Calculated properties

amorphous InGaZnO$_{4}$ quenched at 3 K/ps, O atom (bonded to 1 In and 2 Ga; 3.11 Å from the defect) at an O vacancy holding one H (charge +1; as H on metal; the missing O was bonded to 3 In; nearest metals In at 1.9 Å, In at 2.2 Å, In at 2.3 Å, Ga at 2.9 Å and Ga at 3.5 Å) by DFT (r2SCAN) (remark: not checked against measurements; a learned potential made the glass; without the cell's charged background, about 0.2 eV higher per unit of positive charge; with the core hole its sign may differ) => initial-state ΔBE(O 1s) vs. the O mean in the defect-free film 0.06 eV, change in the atom's initial-state O 1s binding energy on introducing the defect 0.27 eV